{"formula": "(101)-oriented tetragonal Cl7 Mn2 Rb3 surface", "sg": "I4/mmm, no. 139", "case": "outermost layer a half-occupied layer of Rb, subsurface Cl, Rb and Cl, from the bulk band edges", "xc": "HSE06 hybrid DFT", "IP [eV]": 6.55}
{"formula": "(010)-oriented monoclinic La1 Mg1 O6 Sr1 Ta1 surface", "sg": "Pc, no. 7", "case": "outermost layer O, subsurface O and La, from the bulk band edges", "xc": "r2SCAN meta-GGA", "IP [eV]": 6.73}
{"formula": "rhombohedral SbI3", "sg": "R-3", "case": "(10-14) surface, ending in half a plane of I over SbI2, from the bulk band edges", "xc": "r²SCAN+rVV10", "IP [eV]": 6.14}
{"formula": "(001)-oriented triclinic Ba2 Bi1 O4 surface", "sg": "P1, no. 1", "case": "outermost layer O, subsurface O, 2 Ba and 2 O, from the bulk band edges", "xc": "r2SCAN meta-GGA", "IP [eV]": 2.41}
{"formula": "(10-10)-oriented trigonal Al3 Ge2 O14 Sb1 Sr3 surface", "sg": "P321, no. 150", "case": "outermost layer O, subsurface Sr, from the bulk band edges", "xc": "r2SCAN meta-GGA", "IP [eV]": 7.47}
{"formula": "(010)-oriented monoclinic Ba2 Bi2 O2 S3 surface", "sg": "C2/m, no. 12", "case": "outermost layer S (out of Ba2 Bi2 O2 S3), subsurface Ba2Bi2O2S2 (out of Ba2 Bi2 O2 S3) and Ba2 Bi2 O2 S3, from the bulk band edges", "xc": "r²SCAN+rVV10", "IP [eV]": 4.92}
{"formula": "(230)-oriented orthorhombic La1 Mg2 N4 Nb1 surface", "sg": "Pmn2_1, no. 31", "case": "outermost layer a half-occupied layer of La2Mg4Nb2N6, subsurface N, from the bulk band edges", "xc": "r2SCAN meta-GGA", "IP [eV]": 3.31}
{"formula": "(001)-oriented orthorhombic Ba2 Ca1 N4 W1 surface", "sg": "Fddd, no. 70", "case": "outermost layer Ba, subsurface Ca, from the bulk band edges", "xc": "r2SCAN meta-GGA", "IP [eV]": 2.19}
{"formula": "(010)-oriented orthorhombic Ca1 O11 Ti5 surface", "sg": "Pnma, no. 62", "case": "outermost layer O, subsurface O and Ti2O, from the bulk band edges", "xc": "HSE06 hybrid DFT", "IP [eV]": 7.86}
{"formula": "(001)-oriented monoclinic As2 O3 surface", "sg": "P2_1, no. 4", "case": "outermost layer As, subsurface O, AsO and O, from the bulk band edges", "xc": "HSE06 hybrid DFT", "IP [eV]": 6.50}
{"formula": "(0001)-oriented hexagonal Bi1 O19 Ta7 surface", "sg": "P-6c2, no. 188", "case": "outermost layer a half-occupied layer of O, subsurface O, from the bulk band edges", "xc": "r2SCAN meta-GGA", "IP [eV]": 9.51}
{"formula": "(001)-oriented monoclinic Ca2 Ni1 O6 W1 surface", "sg": "P2_1/c, no. 14", "case": "outermost layer Ca2O2, subsurface 2 O, from the bulk band edges", "xc": "HSE06 hybrid DFT", "IP [eV]": 5.42}
{"formula": "(100)-oriented tetragonal Ba1 Ho2 O5 Pd1 surface", "sg": "P4/mbm, no. 127", "case": "outermost layer Ho, subsurface 2 O, from the bulk band edges", "xc": "HSE06 hybrid DFT", "remark": "4f levels left out", "IP [eV]": 3.75}
{"formula": "(0001)-oriented rhombohedral Ba1 Ni2 O8 V2 surface", "sg": "R-3, no. 148", "case": "outermost layer a half-occupied layer of Ba, subsurface O, from the bulk band edges", "xc": "HSE06 hybrid DFT", "IP [eV]": 5.85}
{"formula": "BaCu2SnS4", "sg": "P3121", "case": "(10-10) surface, ending in S over Sn, S and Cu, from the bulk band edges", "xc": "r2SCAN meta-GGA", "IP [eV]": 4.66}
{"formula": "(100)-oriented tetragonal Ba3 Ge1 O5 surface", "sg": "I4/mcm, no. 140", "case": "outermost layer Ba, subsurface 2 O, from the bulk band edges", "xc": "r2SCAN meta-GGA", "IP [eV]": 3.43}